DFT results

compound	space group	theory	result
HfZrAuN	Cmcm	DFT-r2SCAN	density of electronic states at εF 0.24 per eV per atom
Pt3AgZn4	Pmmm	DFT-r2SCAN	spectral width of the indefinite-permittivity range 0.00 eV; average interband dielectric loss factor ε″ over the 800–2500 nm band 24